Task: estimate the PBEsol ΔSCF on r2SCAN+rVV10 geometries result for a surface Mo atom (bonded to 10 Mo, and to O of the adsorbate; 0.1 Å above the adsorbate-free surface's top heavy atom; one of 5 alike) beside reacted MeSO3H (split into CH3OS (on Mo), O (on Mo) and OH (on Mo)) on uncovered (110) face of molybdenum (coverage 0.89 per nm²) (remark: its lab check passed, but had no case like this; other products may be lower).
Answer: BE(Mo 3d5/2) relative to the Fermi edge with single-line experimental calibration 227.91 eV and Mo 3d5/2 CLS relative to the substrate component 0.01 eV